First-principles data

At the DFT-HSE06 level, the (10-1) monoclinic KGdGeS4 surface (P21) (top layer Gd, then S, from the bulk band edges) shows an electron affinity χ of 2.44 eV.
At the r2SCAN with HSE06 band edges level, antisite As on the Zn sublattice (As_{Zn}) in chalcopyrite ZnSiAs2 shows a N_unpaired (q = +2) of 1, a N_unpaired (q = +1) of 0.00, a N_unpaired (q = 0) of 1 and a N_unpaired (q = -1) of 0.00.
At the r2SCAN with HSE06 band edges level, Pt on Sn's site in rutile SnO2 (P42/mnm) shows a free-to-bound emission linewidth at room temperature (electron capture in charge state +1) of 0.53 eV.
At the r2SCAN with HSE06 band edges level, substitutional S on the O site (S_{O}) in cubic Y2O3 (growth conditions most conducive to defect formation) (remark: further charges may be stable) shows an E_form at the VBM (q = +4) of -3.06 eV, an E_form at the VBM (q = +3) of -1.47 eV, an E_form at the VBM (q = +2) of -1.20 eV and an E_form at the VBM (q = 0) of 2.15 eV.
At the r2SCAN with HSE06 band edges level, substitutional C on the N site (C_{N}) in monoclinic Cs2Pd(N3)4 (P21/c) (on the 4e position, fractional coordinates 0.29, 0.63, 0.39) (remark: further charges may be stable) shows an acceptor ionization energy (0/-1) of 1.70 eV and a charge-state transition level (0/-1) under the CBM of 1.31 eV.
At the r2SCAN with HSE06 band edges level, substitutional Mg on the Y site (Mg_{Y}) in monoclinic YSc3Se6 (P21/m) (growth conditions most conducive to defect formation) shows an E_form at the VBM (q = 0) of 1.18 eV and an E_form at the VBM (q = -1) of 1.20 eV.
At the r2SCAN+rVV10 with HSE06 band edges level, substitutional K on the Ba site (K_{Ba}) in orthorhombic BaYCuSe3 (Cmcm) (growth conditions most conducive to defect formation) shows an E_form at the VBM (q = 0) of 0.47 eV and an E_form at the VBM (q = -1) of 0.51 eV.
At the DFT-r2SCAN level, the (110) monoclinic CsTh2(PO4)3 surface (C2/c) (top layer O (out of PO), then 2 O, Cs, P (out of PO) and O, from the bulk band edges) shows a VBM depth below vacuum of 7.63 eV.